Calculated properties

[LDA] In2SeS, sheet, -1.2% biaxial strain in its plane (remark: doubtful): electron affinity = 4.56 eV